First-principles data

α-cristobalite SiO2(101) with 4.9 F per nm², ligand transfer F* + CH3OH → OCH3* + HF, which hands OCH3 to a top Si atom (originally bonded to 3 O and 1 F), 1.63 nm² cell / r2SCAN+rVV10 (remark: this method missed its lab check on barriers) / intrinsic barrier from the adsorbed state 1.16 eV / energy of the TS referenced to the separated reactants 0.73 eV / reverse activation energy from the adsorbed products 0.79 eV / overall barrier including desorption (largest rise from any state to a later one) 1.16 eV
clean Ge(001)-2×1, reaction In (adatom) + Ge (top layer) → In (top layer) + Ge (adatom) (an adatom's exchange into the top layer), 2.56 nm² cell / HSE06-D3(BJ)//r2SCAN+rVV10 (remark: not checked against measurements; its electronic state is in doubt; may be too high, as neighbouring dimers tilt alike at a saddle) / reaction barrier 1.42 eV / reverse activation energy 0.98 eV
otherwise H-terminated Ge(001)-(2×1), reaction SiH2Cl* + H* → SiH2* + HCl(g) (elimination from an adsorbed fragment; the group's Cl leaves with the other site's H) at the two atoms of one dimer (Ge-SiH2Cl and Ge-H), 2.56 nm² slab cell / r2SCAN+rVV10 (remark: not checked against measurements; a lower path may exist) / activation energy from the start of the reaction path 2.72 eV
Si(100)-2×1 with each dimer capped by one NH2 and one H and all NH2 aligned along one side of the row, etch step (*Si)2(*SiH)Si(NH2) + H2O(g) + H2O(g) → (*Si)2Si(NH2)(OH) + *SiH2 + H2O(g) (H2O breaking the Si-Si dimer bond, with a second H2O as the proton's relay), periodic slab with a lateral area of 1.18 nm² / HSE06-D3(BJ)//r2SCAN+rVV10 (remark: r2SCAN+rVV10 missed its lab check on barriers; the saddle may be that of another motion) / ΔE‡ relative to the adsorbed reactants 1.69 eV / ΔE‡ measured from the separated reactants 0.60 eV / reverse activation energy relative to the adsorbed products 1.96 eV
amorphous Si3N4 with 4.3 NH2 and 4.3 NH per nm², etch step (*N)3SiF + HCl(g) → (*N)2SiClF + *NH (HCl breaking the Si-N back bond), at the Si that starts bonded to F at 1.60, N at 1.73, N at 1.76 and N at 1.78 Å, whose 1.73 Å bond breaks, 1.16 nm² cell / RPBE//r2SCAN+rVV10 (remark: r2SCAN+rVV10 missed its lab check on barriers; a higher saddle may lie on the way; a lower path may exist; a proton is already shared or passed in the adsorbed state; its edge-sharing tetrahedra may be unusually reactive; one patch of a glass that a learned potential made; one site of one small amorphous model; the surface is metastable, as it has a lower form) / ΔE‡ relative to the adsorbed reactants 1.41 eV
bare (100) surface of Si0.5Ge0.5, p(2×2) reconstructed with tilted dimers, etch step PF3(g) → F (on 1 Si) + PF2 (on 1 Ge) (PF3 breaking its P-F bond), periodic slab with a lateral area of 1.22 nm² / RPBE//r2SCAN+rVV10 (remark: not checked against measurements; a higher saddle may lie on the way; one random arrangement of the alloy) / ΔE‡ relative to the adsorbed reactants 0.65 eV / ΔE‡ measured from the separated reactants 0.46 eV / reverse activation energy 1.35 eV
wurtzite-structured ZnO(10-10) with no adsorbates, reaction SiCl3* → SiCl2* + Cl* (further dissociation; following Si2Cl6 → SiCl3* + SiCl3*; the grafted Si is bonded to one O of the surface; SiCl3 = trichlorosilyl), 1.34 nm² slab cell / ωB97M-V//r2SCAN+rVV10 (remark: not checked against measurements) / reaction barrier 0.45 eV / reverse activation energy 1.16 eV